Simulation summary

At the HSE06-D3(BJ)//r2SCAN+rVV10 with a ωB97M-V cluster correction level, the reaction SiH2Cl2(g) → SiHCl2* + H* (dissociative adsorption; SiHCl2 goes to the Sn atom and H to the Ge atom) at the two atoms of one dimer (bare Ge and bare Sn) on H-terminated Ge(001)-(2×1) except at the reaction site (2.56 nm² cell) (remark: r2SCAN+rVV10 missed its lab check on barriers; one fragment hasn't reached its own site; the product isn't quite the equation's; the saddle may be that of another motion) shows an Eb,rev from an intermediate state of 0.95 eV.
According to DD-r2SCAN, a pair made of a vacancy on the O sublattice and an Al substitutional on Ga in β-Ga2O3 in C2/m (on the Ga site with 6 O neighbours at a mean 2.00 Å and the O site with 4 Ga neighbours at a mean 2.01 Å, net spin 0 μB at charge +2 and 1 μB at charge +1, in a metastable form at charge +1) (remark: one charge is never the lowest (negative U); it has rearranged away from the named sites; the pair isn't bound at some charges) has a (1+/2+) defect level above the top of the valence band of 4.67 eV and a (1+/2+) defect level below the bottom of the conduction band of 0.87 eV.
At the rev-vdW-DF2 level, copper replacing one tantalum atom 3.3 Å below the nitrogen-terminated (10-11) face of ε-phase TaN shows a r(Cu–nearest Ta) of 2.82 angstrom.
At the PBEsol on r2SCAN geometries level, the recoil ejection of F from the surface of initially bare Al(111), then modified (added F: 21.8 per nm²) (kick along the outward normal to the F atom, which has 2 F-Al bonds to the surface and is outermost, 0.83 nm² cell at 0 K) (remark: the same calculation in r2SCAN missed its lab check on differences between elements' cohesive energies) shows a neutral F removal energy at frozen geometry of 8.05 eV.
At the rev-vdW-DF2 level, cyclo[C(C)CHCHCHCH]* on Si-terminated HfSi(210) (b < c < a setting) (remark: this method missed its lab check) shows an E_f (vs. CH4(g), H2(g)) of 6.48 eV.
At the r2SCAN+rVV10 level, SiMe2(NMe2)2 adsorbed on fluorinated rutile SnO2(110), with 4.7 terminal F and 4.7 bridging F per nm² (coverage 0.78 per nm², intact) (remark: the gap nearly closes, so it's sensitive to the cell and method) shows a nonlocal vdW term of the adsorption energy of -0.53 eV.
At the r²SCAN level, cubic SrTiO3 (Pm-3m) with La on 3.7% of the Sr sites (6.2×10²⁰ cm⁻³) (periodic array of neutral dopants, at the undoped r2SCAN lattice, no spin-orbit coupling) (remark: not checked against measurements; forms that distort the whole host were lower) shows a ΔE on doping of the lowest split VBM level of -0.094 eV, a SW of the lowest VBM sublevel of 8 %, a doping shift ΔEv of the second-lowest-energy component of the split VB edge of -0.030 eV and a spectral weight w of the second-lowest-lying state split from the VB edge of 91 %.
According to r²SCAN, an In atom (bonded to 6 O at 2.09 to 2.45 Å) in amorphous In-Zn oxide (In:Zn = 5:1) (defect-free, quenched sample 6) (remark: such values missed their lab check, which had only other elements; a learned potential made the glass) has a ¹¹⁵In quadrupole coupling C_Q (eQV_zz/h) of 243 MHz and an EFG tensor asymmetry of 0.71.
At the rev-vdW-DF2 level, an ordered monolayer of the carboxylic acid C7H5F9O2 (R-COOH → RCOO* + ½ H2, R = 1H,1H,2H,2H-perfluorohexyl) on clean RuAl(110) (remark: not checked against measurements; r2SCAN+rVV10's magnetism here may be an artefact; a small difference, which magnifies errors) shows an incremental reaction energy per added molecule (2.28 → 2.66 nm⁻², negative if exothermic) of -1.0 eV and an incremental reaction energy per added molecule (2.66 → 3.19 nm⁻², negative if exothermic) of -2.2 eV.
According to r²SCAN, an extra Br atom in amorphous Ti37Al27C36 (mean over cells, at the most stable site) (remark: a most stable site has a host atom moved to another place, and a lower one may have been missed; a learned potential made the glass) has a shortest Br–host distance of 2.51 angstrom and a coordination of Br of 5.3.
At the PBE0-D3(BJ)/SMD//B3LYP-D4 with no outer waters and a literature proton hydration energy level, the aqueous acid–base equilibrium [Mg(C3H2O4)(H2O)4] ⇌ H⁺ + [Mg(C3H2O4)(OH)(H2O)3]⁻ (ligand, in any protonation state: malonate) (remark: the same calculation in ωB97M-V/SMD missed its lab check; the method's mean absolute error on like measurements is 4.1 log units) shows an acidity constant pK_a at 25 °C of 16.7.
According to HISS, Lu on Hf's site next to Lu on Hf's site in monoclinic HfO2 in P21/c (net spin 0 μB at charge 0 and 1 μB at charge -1, in a metastable form at charge -1) (remark: one charge is never the lowest (negative U); from an extrapolated curve; such values missed their lab check) has a Franck–Condon relaxation energy in charge state 0 after a vertical transition from charge state -1 of 3.69 eV.
According to r2SCAN + T-matrix and Boltzmann transport, the As interstitial in zinc-blende GaP (charge -1, no free-carrier scattering, 1e20 defects/cm³) (remark: this method missed its lab check on dopants that give free carriers; the defect's scattering is probably a little low) has a mode-averaged phonon-defect scattering rate at 0.5 THz with only the interatomic force constants (IFCs) perturbed of 0.14 ns⁻¹, a mode-averaged phonon-defect scattering rate at 1 THz with only the interatomic force constants (IFCs) perturbed of 3.7 ns⁻¹, a mode-averaged phonon-defect scattering rate at 1.5 THz with only the interatomic force constants (IFCs) perturbed of 60 ns⁻¹, a mode-averaged phonon-defect scattering rate at 2 THz with only the interatomic force constants (IFCs) perturbed of 150 ns⁻¹ and a mode-averaged phonon-defect scattering rate at 3 THz with only the interatomic force constants (IFCs) perturbed of 91 ns⁻¹.
At the r2SCAN+rVV10 level, the etch reaction LaCl3(s) + 2 N2H4(g) → LaCl3(N2H4)2(g) of bulk crystalline LaCl3 in P63/m shows an energy of the overall reaction per atom removed of 0.87 eV.
According to r²SCAN, the Cl_Mo–S_Mo defect pair in cubic Mo in Im-3m (108-site supercell, 3.09 Å apart, on lattice sites 3.15 Å apart, sharing no host neighbours) (remark: this method missed its lab check on indium's pairs in Cu and Ag) has an E_bind (> 0 attractive, < 0 repulsive) of 0.694 eV.
According to r2SCAN+rVV10//rev-vdW-DF2, ruthenium acetylacetonate Ru(acac)3 on ruthenium (10-15) precovered with oxygen at 5.9 atoms/nm² (1.69 nm² cell, acac: acetylacetonate) (remark: the same calculation in rev-vdW-DF2 missed its lab check on clean surfaces; the layer rearranges into a higher form than its reference, and a lower one may exist; the search may have missed a lower arrangement of the layer) has an adsorbate binding energy (negative = attractive) of -3.93 eV and a shift in adsorption energy vs. the clean surface (positive if weaker) of 2.50 eV.